DFT results

HSE06 on r2SCAN geometries predicts that a Zn atom (bonded to 4 O at 1.93 to 2.06 Å) (the higher in coupling of 2 such) in non-crystalline Ga-Zn oxide of metal composition Ga:Zn = 1:5 (defect-free, quenched sample 1) (remark: such values missed their lab check; a learned potential made the glass) has a ⁶⁷Zn NMR quadrupolar coupling parameter C_Q of 21.4 MHz.
r2SCAN-D4/SMD//B3LYP-D4 gives the Ge-Ge bond-breaking step in germanium etching by aqueous F⁻ (cluster model Ge(GeH3)2F-GeH3) (3 further explicit waters, etchant at 1 mol/L, associative path) (remark: this method missed its lab check; no saddle was found, so a constrained structure stands in for it; in ωB97M-V/SMD it lies below a neighboring minimum, so is no barrier from that side) a Gibbs free energy of the first transition state (Ge-F bond formation) relative to the separated reactants at 25 °C of 30.1 kJ mol⁻¹.
ωB97M-V//ωB97X-D3(BJ) gives the gas-phase dissociation MoCp(CO)(NO)⁺ → MoCp(CO) + NO⁺ (remark: not checked against measurements; far from the other functionals; the double hybrid and the other functionals disagree; a ground state's spin is unsure) a fragmentation energy at 0 K of 5.42 eV.
ωB97X-D3(BJ) predicts that gaseous PbMe2⁺ (doublet, cation of: dimethyllead) has a Pb–C interatomic distance (central atom to ligand) of 2.234 Å and a C–Pb–C valence angle of 117 deg.
r²SCAN gives an O atom (bonded to 4 In; 3.31 Å from the defect) at interstitial H (charge -1; as a hydroxyl; nearest metals In at 2.6 Å, In at 2.6 Å, In at 3.2 Å, Ga at 3.2 Å and In at 3.3 Å) in amorphous In-Ga oxide (In:Ga = 3:1) (remark: such values missed their lab check; a learned potential made the glass; it may ionize in a larger cell; metals trap two of the electrons, and in HSE06 such forms are almost never as stable as charge +1) an electric quadrupole coupling constant C_Q of the O-17 nucleus of 2.46 MHz and an electric-field-gradient (EFG) asymmetry η of 0.33.
RPBE//rev-vdW-DF2 predicts that the splitting of surface-bound Si2H6 into 2 surface-bound SiH3 fragments on the (110) face of molybdenum already carrying 2.9 (CH3)3CN per square nanometer (1.75 nm² cell) (remark: it may split as it lands; the path may rise further; only an estimate, as no saddle converged; the reactant is unbound in this method, so this means little) has a barrier height from the adsorbed reactant to the transition state of 0.82 eV.
PBEsol on HSE06 geometries gives interstitial F in InGaZnO4 in P2/m (Ga and Zn ordered in rows, charge 0, spin 1/2, about Cs symmetry, nucleus: In with 6 O at 2.16 to 2.25 Å, 5.15 Å from the atom with the most spin) (remark: the isotropic part lacks core polarization) a Fermi contact hyperfine parameter a of ¹¹⁵In of -9.37 MHz and a b(¹¹⁵In) (A∥ = a + 2b) of 0.13 MHz.
B3LYP-D4/C-PCM with no outer waters predicts that the aqueous [BiCl(OH)(H2O)4]⁺ ion (pentagonal pyramidal, singlet) has a harmonic frequency of the highest-energy normal mode of 3830 1/cm.
r²SCAN gives tantalum(III) nitride (TaN) in P-6m2, no. 187 (WC-type structure, under a constant hydrostatic pressure of 8 GPa, in shear on (0001) along [1-100], other stresses relaxed, stress and strain counted from the hydrostatic state) a lowest phonon frequency at 14% shear strain (small-supercell wavevectors, translational modes excluded, negative if imaginary) of 3.37 THz.
rev-vdW-DF2 predicts that Al in place of one Co atom 0.2 Å below the Al/Co-terminated CoAl(110) surface has a h_Al above the clean-surface top atomic plane of 0.31 Å, an off-site displacement of Al of 0.52 Å, a distance between Al and its nearest Al neighbour of 2.61 Å, a distance between Al and the closest Co atom of 2.68 Å, an atoms-in-molecules (AIM) charge of aluminum of 0.27 e and a maximum atomic displacement d_max in the host of 0.21 Å.
r2SCAN+rVV10 predicts that a C atom (bonded to 3 H and Al; one of 2 alike) of intact adsorbed AlMe2(OiPr) on NH2- and NH-covered beta-phase Si3N4(0001) (6.0 and 6.0 per nm², respectively) (coverage 0.67 per nm²) has a shortest C-H bond distance of 1.09 Å, a longest C–H bond length of 1.10 Å, a C–Al bond length of 1.98 Å and a vertical position with respect to the top non-H surface atom prior to adsorption of 2.7 Å.
r2SCAN-D4/SMD//B3LYP-D4 gives the reaction in which H2SO5 oxidizes the Si-Si bond of the silicon model cluster Si(SiH3)F2-SiH3 in water (3 further explicit waters, etchant at 1 mol/L, its parts already together, multistep oxidation) (remark: this method missed its lab check; the change with temperature is unreliable) a log10 of the Eyring rate constant per bond (s⁻¹) at 80 °C and 1 M preassociated etchant of 3.5 and a log10 of the Eyring rate constant per bond (s⁻¹) at 130 °C and 1 M preassociated etchant of 3.5.